{"compound": "unsupported 6-cation-layer HfO2 (100) slab cleaved from the monoclinic P21/c phase", "system": "bare 2×1 slab", "method": "HSE06 on r²SCAN+rVV10 geometries", "remark": "this method missed its lab check; the k-mesh can miss a band edge", "average bulk-referenced IP of the two surfaces [eV]": 8.67}
{"compound": "free-standing (110) slab of tetragonal (P42/nmc) ZrO2 with 6 cation layers", "system": "indexed using lattice parameters 3.6, 3.6 and 5.2 Å, applied biaxial strain of -1.5%, nothing adsorbed", "method": "r²SCAN+rVV10", "remark": "the same calculation in HSE06 missed its lab check; it may have no barrier to the lower form; only metastable; the k-mesh can miss a band edge", "average bulk-referenced IP of the two surfaces [eV]": 8.18}
{"compound": "vacuum-separated Hf0.5Zr0.5O2 (101) slab containing 8 cation planes and constructed from the non-centrosymmetric orthorhombic structure (space group Pca2_1)", "system": "both faces modified, each with 1 × (2 F replacing one O) per 37 Å² cell, Hf and Zr occupying alternate planes, polar along c", "method": "r²SCAN+rVV10", "remark": "not checked against measurements; it may have no barrier to the lower form; only metastable; the k-mesh can miss a band edge", "ionisation energy EI on the P+ side [eV]": 6.72, "E_vac − E_VBM at the negative polar surface [eV]": 8.57, "E_vac − E_CBM at the positive polar face [eV]": 3.43, "EA (negative polar face) [eV]": 5.29, "calculated E_gap (counting any surface states) [eV]": 3.29}